Calculated properties

compound, theory, remark, result
Mo Σ3(111) grain boundary with a vacancy at the tight site, "r2SCAN (VASP, on a learned potential's structure, cutoff ev: 450, grain ang: 16, mesh ang: 32, relaxed ang: 11, semicore: True)", -, grain boundary segregation energy per defect -3.02 eV; specific grain-boundary energy 2.07 J/m2
As migrating via a 119° Si⁴⁺-O-Si⁴⁺ linkage (across linkage 1) in model A of the amorphous SiO2 network, HSE06 hybrid DFT, -, migration energy barrier 0.52 eV
insertion of SiH(CH3) into the H3C–GeH3 bond, "CCSD(T) (Psi4, basis: cc-pV(T+d)Z)", -, reaction energy ΔE -244.55 kJ mol⁻¹
oxygen on a monolayer of Pt on Ag on Pt(111), "BEEF-vdW (VASP, free layers: 2, k points: 12, layers: 4, spin orbit: False)", -, oxygen adsorption energy (θ = 1/4 ML) -0.89 eV; perpendicular stretch frequency ν⊥ of O adatoms at 1/4 ML 440 cm^-1
"Sb hopping along Se(for Si³⁺)-O-Si⁴⁺ at a Si(110)/SiO2 interface, model A (across 6: Si-O-Si 131°)", HSE06 hybrid DFT, the structure didn't stay intact, E_final − E_initial for the jump -0.05 eV
a Σ9(114) grain boundary in Rh with Si in hole 2 and B in hole 3 and B for its tight atom, "r2SCAN (CP2K, on a learned potential's structure, mesh ang: 40, transmission mesh ang: 200)", -, specific grain boundary resistance 0.761 fΩ m²
chemisorbed oxygen on Zr(0001) with +0.7% lattice strain, "BEEF-vdW (Quantum ESPRESSO, free layers: 2, k points: 12, layers: 4)", -, O adsorption energy (θ = 1/2 → 1 ML) -5.13 eV
"B for Si in plane 3 (site 1, with 4 Si as neighbours) at a contact of amorphous Ti0.50Si0.50 on Si, sample 13", HSE06 + spin-orbit coupling, -, segregation energy ΔE_seg vs. bulk -0.92 eV; electron SBH shift 0.472 eV
the insertion of Al(CH3) into H3CH2Si-NH2, "CCSD(T) (Psi4, basis: cc-pV(T+d)Z)", -, reaction energy ΔE -147.07 kJ mol⁻¹
"Al_Si defect at film site 1 of Si/a-Mo0.33Si0.67 interface sample 3 (coordination environment: 2 Mo, 2 Si)", r2SCAN meta-GGA, -, volume expansion caused by the dopant -1.38 Å^3; energy remaining after the dopant is removed 0.040 eV; magnitude of the residual volume change after removing the dopant 1.4 Å^3
"Li hopping along O-Si⁴⁺-O at a Si(001)/SiO2 interface, model A (around 30: Si-O-Si 161° and 154°) at +1.0% strain with charge +1", "r2SCAN (CP2K, on a learned potential's structure, repeats: 2x2x1)", -, migration energy barrier 0.83 eV
Ru (11-23) GB structure 2 with S_i at site 1, "r2SCAN (CP2K, on a learned potential's structure, mesh ang: 28, transmission mesh ang: 130)", -, specific grain boundary resistance 0.694 fΩ m²
a Σ5(310) grain boundary in Rh with B in hole 1, r2SCAN meta-GGA, -, grain boundary segregation energy per defect -1.14 eV; specific grain-boundary energy 0.69 J/m2; grain boundary excess volume 0.504 angstrom
"As in a void of the film (site 3, with 2 Ti and 6 Si as neighbours) at a contact of amorphous Ti0.50Si0.50 on Si, sample 6", "r2SCAN (VASP, unrelaxed)", -, segregation energy ΔE_seg vs. bulk 3.19 eV; electron SBH shift -0.039 eV
a (10-12) grain boundary in Ru with its roomy atom taken out, "r2SCAN (our DFT code, on a learned potential's structure, grain ang: 16, mesh ang: 50, relaxed ang: 10)", -, grain boundary segregation energy per defect -0.38 eV
"magnesium jump along the O–Sn–O linkage, where tin replaces Si⁴⁺, around site 20 in model A of the Si(110)–SiO2 interface (Si–O–Si bond angles 139° and 135°)", "HSE06 (VASP, on relaxed structures, arrangements: 3)", -, E_f (relative to the atom in c-Si) -5.71 eV
"substitutional Sb on Si site 3 (1 Ti, 3 Ge and 1 Si neighbors) in plane 2 of the amorphous Ti0.33(Si,Ge)0.67/Si0.5Ge0.5 interface (sample 4)", r2SCAN meta-GGA, -, volume expansion caused by the dopant 10.4 Å^3; energy remaining after the dopant is removed 0.0016 eV; magnitude of the residual volume change after removing the dopant 0.030 Å^3
"elementary silicon diffusion step along the O–Si⁴⁺–NH linkage (O replaced by NH) at the SiO2-on-Si(001) boundary (structural model A, around site 19, 144° and 155° Si–O–Si bridges)", "r2SCAN (VASP, relaxed, arrangements: 3)", -, E_final − E_initial for the jump 0.750 eV
"a Σ3(111) grain boundary in Rh with Cl for its roomy atom and F for its tight atom, in a 3-fold cell", "LDA (CP2K, on a learned potential's structure)", -, specific grain boundary resistance 0.938 fΩ m²
O/Pd/Pd/Pt(111) at +2.2% strain, RPA (GPAW), -, O adsorption energy (θ = 1/2 → 1 ML) 0 eV
insertion of CHF into the H3Si–SiH3 bond, "CCSD(T) (Psi4, basis: cc-pV(T+d)Z)", -, reaction energy ΔE -330.59 kJ mol⁻¹
O on Co(0001) exposed to 30 L O2 at 200 K, kinetic Monte Carlo on the mean of r2SCAN and BEEF-vdW, a bulk oxide is more stable, coverage of adsorbed oxygen 0.36 ML
"Sb substituting for Si in plane 2 (site 1, 4 Si neighbors) at the a-Co0.50Si0.50/Si interface, sample 4", r2SCAN meta-GGA, -, volume expansion caused by the dopant 7.54 Å^3; energy remaining after the dopant is removed -0.022 eV; magnitude of the residual volume change after removing the dopant 0.62 Å^3
chemisorbed oxygen on Pd(111) with +4% lattice strain, "r2SCAN (our DFT code, four layers)", -, oxygen adsorption energy (θ = 1/4 ML) -1.71 eV; perpendicular stretch frequency ν⊥ of O adatoms at 1/4 ML 409 cm^-1